First-principles data

| Crystal | Symmetry | Functional | Remark | Result |
|---|---|---|---|---|
| tetragonal Al₈Si | I4/mmm | r²SCAN | - | net magnetic moment μ 0.00 μ_B/atom |
| hexagonal CdAg₄Sr | P-6m2 | r²SCAN | - | volume per atom 22.3 Å3/atom |
| pyrochlore V₂Lu₂O₇ | - | Meep, on r2SCAN+U with the gap of HSE06 | - | WGP extinction ratio at λ = 248 nm 17.7 dB; TM transmittance of the wire grid at 248 nm 56 % |
| orthorhombic CeSr₂O₄ | Pbam | the Bethe-Salpeter equation for an X-ray absorption spectrum (on r2SCAN's bands) | at one of O's 2 sites | BSE absorption cross-section at the first O K-edge peak 1.23 Mb |